DFT results

With HSE06, we obtain for Mo substituting for Si in hexagonal WSi2 (space group P6222) (1 in 18) a calculated energy gap between occupied and unoccupied states of 0.000 eV.
Calculations on 413 MAX phase Ti4AlN3 with HSE12 yield a calculated energy gap between occupied and unoccupied states of 0.000 eV.
Calculations on In-site Sn (SnIn) in barium indium arsenide Ba3In2As4 (space group C2/m, No. 12) (1 in 6) with PBEsol yield a calculated energy gap between occupied and unoccupied states of 0.000 eV.
With LDA, we obtain for In-site Zn (ZnIn) (site 1 of 2) in indium aluminum arsenide In2AlAs3 (space group P6_3mc, No. 186) (1 in 16) a calculated energy gap between occupied and unoccupied states of 0.000 eV.
Calculations on a neutral vacancy on the Sb sublattice (VSb) (site 3 of 3) in In8P3As2Sb3 (space group Cm, No. 8) (48-atom cell) with HSE06 yield a calculated energy gap between occupied and unoccupied states of 0.000 eV, a net μ_spin per cell of 1 μ_B and a largest local magnetic moment (spin contribution) of 0.094 μ_B.
Calculations on Te-site Sb (SbTe) in Ge7S2Se4Te (space group R3m, No. 160) (1 in 4) with HSE06 yield a calculated energy gap between occupied and unoccupied states of 0.000 eV.
With r2SCAN+D3(BJ), we obtain for Te substituting for Se in stannite Cu2HgSnSe4 (space group I-42m) (1 in 16) a calculated energy gap between occupied and unoccupied states of 0.000 eV.
Calculations on Re substituting for Ru in LiLa2RuO6 (space group C2/m) (1 in 4) with HSE06 (remark: not the ground state; doubtful: the k-mesh, or the interpolation on it, may be too coarse) yield a calculated energy gap between occupied and unoccupied states of 0.123 eV.